{"compound": "Zr2AlIn", "space_group": "I4/mmm", "method": "r2SCAN meta-GGA", "resistivity ρ at 300 K [micro-ohm cm]": 19.7}
{"compound": "trigonal Ta₅W₄", "space_group": "P-3m1, No. 164", "method": "GGA-PBEsol", "remark": "without LO-TO splitting", "highest phonon wavenumber at q = 0 (without LO–TO splitting) [cm^-1]": 192}
{"compound": "monoclinic KAgZnS₂", "space_group": "P2/c, No. 13", "method": "AM05", "calculated lowest direct bandgap [eV]": 1.799}
{"compound": "MgZrRhIn", "space_group": "F-43m", "method": "r2SCAN-L", "electronic density of states near the Fermi level (within about 0.2 eV) [states/eV per atom]": 0.542, "average Fermi velocity [10⁵ m/s]": 3.629}
{"compound": "orthorhombic LaYSc₂Sb₂", "space_group": "Imma, No. 74", "method": "rSCAN", "remark": "doubtful: it includes the strain energy of another functional's geometry", "mixing enthalpy with respect to P4/nmm YScSb and P4/nmm LaScSb [meV atom⁻¹]": 17.75}
{"compound": "tetragonal TiGeO₄", "space_group": "I-4m2, No. 119", "system": "+2.4% (001) biaxial strain, out-of-plane dimension fixed", "method": "HSEsol", "calculated lowest direct bandgap [eV]": 4.048}
{"compound": "Zr2SnS5Te", "space_group": "P1", "method": "rVV10", "remark": "without LO-TO splitting", "highest phonon wavenumber at q = 0 (without LO–TO splitting) [cm^-1]": 312}
{"compound": "cubic MgZrCu₄", "space_group": "F-43m, No. 216", "method": "EAM (force field)", "lowest zone-center optical phonon frequency (negative if imaginary) [cm^-1]": 84.20}